NaIn2GaF6 (Fm-3m)
functional: PET-MAD-S 1.6 (machine-learned potential)
shear modulus (VRH average): 18.40 GPa
isotropic Young's modulus in the Voigt–Reuss–Hill (VRH) scheme: 49.48 GPa
c11: 88.47 GPa
c12: 35.13 GPa
c44: 14.30 GPa
Voigt-Reuss-Hill Poisson ratio ν_VRH: 0.344

rhombohedral lithium magnesium phosphide LiMgP (R-3m)
functional: PET-OMAD-S (machine-learned potential)
shear modulus (VRH average): 36.98 GPa
isotropic Young's modulus in the Voigt–Reuss–Hill (VRH) scheme: 87.97 GPa
c11: 103.3 GPa
c12: 27.94 GPa
c13: 18.65 GPa
c33: 89.77 GPa

rhombohedral KGeP (R3m)
functional: PET-OMat-S (machine-learned potential)
shear modulus (VRH average): 22.98 GPa
isotropic Young's modulus in the Voigt–Reuss–Hill (VRH) scheme: 56.01 GPa
c11: 73.19 GPa
c12: 16.48 GPa
c13: 13.71 GPa
c33: 65.31 GPa

CdZn4S5 (R3m)
functional: PET-OMat-S (machine-learned potential)
shear modulus (VRH average): 29.39 GPa
isotropic Young's modulus in the Voigt–Reuss–Hill (VRH) scheme: 76.61 GPa
c11: 104.5 GPa
c12: 47.33 GPa
c13: 38.49 GPa
c33: 126.9 GPa

monoclinic Pt2SnS2Se4 (Cm)
functional: rVV10
shear modulus (VRH average): 24.84 GPa
isotropic Young's modulus in the Voigt–Reuss–Hill (VRH) scheme: 62.50 GPa
Voigt-Reuss-Hill Poisson ratio ν_VRH: 0.258

tetragonal indium gallium aluminum arsenide In2GaAl2As5 (I-4m2)
functional: PET-MAD-S 1.6 (machine-learned potential)
shear modulus (VRH average): 33.50 GPa
isotropic Young's modulus in the Voigt–Reuss–Hill (VRH) scheme: 85.12 GPa
c11: 113.0 GPa
c12: 25.15 GPa
c13: 46.94 GPa
c33: 92.60 GPa

triclinic In2Zn2Ag2Te3Se3 (P1)
functional: DFT (PBEsol)
shear modulus (VRH average): 17.20 GPa
isotropic Young's modulus in the Voigt–Reuss–Hill (VRH) scheme: 46.35 GPa
frequency of the highest optical mode at Γ in the computed cell: 213.0 1/cm
enthalpy of mixing ΔH_mix from the Cm end members AgZnInTe3 and AgZnInSe3: 8.653 meV per atom
Voigt-Reuss-Hill Poisson ratio ν_VRH: 0.347
longitudinal wave speed cL in a polycrystal: 3.548 km s⁻¹

ZrAuCuIn (F-43m)
functional: PET-MAD-S 1.6 (machine-learned potential)
shear modulus (VRH average): 31.36 GPa
isotropic Young's modulus in the Voigt–Reuss–Hill (VRH) scheme: 86.49 GPa
c11: 140.7 GPa
c12: 108.3 GPa
c44: 48.69 GPa
Voigt-Reuss-Hill Poisson ratio ν_VRH: 0.379

rhombohedral YCaAsS (R3m)
functional: DFT (PBEsol)
shear modulus (VRH average): 45.53 GPa
isotropic Young's modulus in the Voigt–Reuss–Hill (VRH) scheme: 111.2 GPa
c11: 126.5 GPa
c12: 34.36 GPa
c13: 41.20 GPa
c33: 110.8 GPa

rhombohedral sodium ruthenium fluoride NaRuF6 (R-3)
functional: SevenNet-l3i5 (machine-learned potential)
remark: doubtful: it relaxed to a cell whose proportions differ from the given one's by over 8%
shear modulus (VRH average): 6.66 GPa
isotropic Young's modulus in the Voigt–Reuss–Hill (VRH) scheme: 13.35 GPa
c11: 11.78 GPa
c12: -5.62 GPa
c13: 5.70 GPa
c33: 22.07 GPa

GaVO4 (Fd-3m)
functional: PET-MAD-S 1.6 (machine-learned potential)
shear modulus (VRH average): 54.38 GPa
isotropic Young's modulus in the Voigt–Reuss–Hill (VRH) scheme: 149.3 GPa
c11: 303.1 GPa
c12: 102.8 GPa
c13: 181.6 GPa
c33: 224.2 GPa

trigonal lead strontium sulfide Pb2SrS3 (P-3m1)
functional: PET-OMAD-S (machine-learned potential)
shear modulus (VRH average): 27.69 GPa
isotropic Young's modulus in the Voigt–Reuss–Hill (VRH) scheme: 70.73 GPa
c11: 87.80 GPa
c12: 28.99 GPa
c13: 41.95 GPa
c33: 74.54 GPa